Fe2Mn (space group I4/mmm, no. 139); MACE-MPA-0 (machine-learned potential); formation energy: 0.08 eV/atom
ScSbSe2Te (space group R3m, no. 160); SevenNet-l3i5+D3(BJ) (machine-learned potential); formation energy: -0.82 eV/atom
SrCoO2 (space group P3121, no. 152); DFT-LDA; formation energy: -1.94 eV/atom
Bi3Sb3Se4Te5 (space group Cm, no. 8), nanosheet, thickness 1 layer; PBE+D3(BJ); formation energy: -0.18 eV/atom
Al4GeO8 (space group C2/m, no. 12); DFT (PBEsol); formation energy: -2.74 eV/atom
ordered Sn0.25Si0.75O2 (space group C2/m, no. 12); r2SCAN meta-GGA; formation energy: -2.56 eV/atom
BaSrTi2O6 (space group R3m, no. 160); r2SCAN meta-GGA; formation energy: -3.43 eV/atom
SnGeSi10 (space group Pm, no. 6); r2SCAN meta-GGA; formation energy: 0.05 eV/atom
elpasolite K2NaAlF6; DFT (PBEsol); formation energy: -3.20 eV/atom
Y2O3 (space group Pbcn, no. 60); DFT-LDA (remark: doubtful: it includes the strain energy of another functional's geometry); formation energy: -3.93 eV/atom; vs measured: Y2O3 (cubic, Ia-3): formation enthalpy -455.4 kcal/mol (298 K)
Cd10Se8TeS (space group C222, no. 21); DFT (PBE); formation energy: -0.60 eV/atom
In2PBr (space group Pmn21, no. 31); PBE+D3(BJ); formation energy: -0.33 eV/atom
SrMgHfTiO6 (space group Pmmm); MACE-MPA-0 (machine-learned potential); formation energy: -3.04 eV/atom
ZrTi2SnS8 (space group Pm, no. 6); DFT-LDA (remark: doubtful: it includes the strain energy of another functional's geometry); formation energy: -1.34 eV/atom
Al3In3Se4S2, sheet; DFT (PBE); formation energy: -0.65 eV/atom
Ga3Al4PAs6 (space group Cm, no. 8); MACE-MPA-0 (machine-learned potential); formation energy: -0.44 eV/atom
ordered Sn0.5Ge0.5 (space group P-3m1, no. 164); DFT (PBE); formation energy: 0.13 eV/atom
AlInB4N6 (space group Cm, no. 8); PET-MAD-S 1.6 (machine-learned potential); formation energy: -0.75 eV/atom
KS (space group P-62m, no. 189); SevenNet-l3i5 (machine-learned potential); formation energy: -0.96 eV/atom; vs measured: formation enthalpy -432.2 kJ/mol for K2S2 (298 K)
Mg2Cd2Te3Se (space group C2, no. 5); DFT (PBEsol); formation energy: -0.66 eV/atom
HfZrCoNi3Si4 (space group P2, no. 3); r2SCAN meta-GGA; formation energy: -0.80 eV/atom
Ru2PtNi (space group Cm, no. 8); DFT-LDA (remark: doubtful: it includes the strain energy of another functional's geometry); formation energy: 0.06 eV/atom
HfSn3O8 (space group P3m1); DFT (PBE); formation energy: -1.69 eV/atom
NiCuSi (space group F-43m, no. 216); revPBE; formation energy: -0.02 eV/atom
ordered Sr0.25Ca0.75Mg2 (space group P3m1, no. 156); PBE+D3(BJ) (remark: doubtful: it includes the strain energy of another functional's geometry); formation energy: -0.10 eV/atom
Ti4TaSiGe6 (space group P2, no. 3); PET-OMat-S (machine-learned potential); formation energy: -0.36 eV/atom
SnPbZrTiO6 (space group Pmm2, no. 25); DFT-LDA (remark: doubtful: it includes the strain energy of another functional's geometry); formation energy: -2.69 eV/atom
Cd3S2Se (space group Cm); DFT (PBE); formation energy: -0.64 eV/atom
TiSiO4 (space group Pmc21, no. 26); r2SCAN meta-GGA; formation energy: -3.12 eV/atom
Ti5NiBSi2 (space group Amm2, no. 38); DFT (PBE) (remark: doubtful: it includes the strain energy of another functional's geometry); formation energy: -0.62 eV/atom
Hf4CP4 (space group I4/mmm, no. 139); PET-OMat-S+D3(BJ) (machine-learned potential); formation energy: -0.48 eV/atom
NaH4PO5 (space group P21/m); DFT (PBEsol); formation energy: -1.69 eV/atom; vs measured: NaH4PO5 (Pna21): formation enthalpy -1.727 eV/atom (298 K)